- MoO$_{2}$* → MoO* + O* on Mo(321) precovered with 16.2 Si/nm², surface cell area 1.11 nm²: rev-vdW-DF2 (remark: the barrier may be far too high, as the path may not begin at the reactant's lowest pose; the saddle has no imaginary mode on a rigid slab) Mo-O distance in the transition state (breaking bond) 2.82 Å, net Bader charge on the adsorbate in the transition state -1.30 e, zero-point correction to the forward barrier -0.02 eV